crystal; system; method; result
isolated neutral Pd–W atom pair; lowest state found, a positive value means W is the positive end of the dipole; scalar-relativistic r²SCAN; "μ(R = 0.4 Å) 0.39 D; μ(R = 0.45 Å) 0.66 D; μ(R = 0.5 Å) 1.03 D; μ(R = 0.6 Å) 0.31 D; μ(R = 0.7 Å) -0.45 D; μ(R = 0.8 Å) 2.15 D"
gaseous Mo(O)Et; name: ethyloxomolybdenum; ωB97M-V without VV10//ωB97X-D3(BJ); dipole moment 3.98 D